Computed values

W2N in I41/amd, V on W's site
functional: RPBE on r²SCAN geometries
remark: not checked against measurements; the host's order may not be its lowest
defect formation energy of dissolved V, chemical potentials fixed by bulk V and bulk W: -1.48 eV

perovskite SrZrO3 with 1 Y_Zr and 1 Nb_Zr substitutions in 8 formula units, lowest-energy config. found, stress = 0, SG P-1, pseudocubic a ≤ b ≤ c
functional: r²SCAN+rVV10
remark: not checked against measurements
unit-cell dimension a: 4.100 Å
b: 4.108 Å
lattice parameter c: 4.111 Å
V/Z: 69.22 Å3
average bond angle at the anions bridging octahedra: 155.1 deg
maximum deviation of the cell angles from 90°: 0.5 deg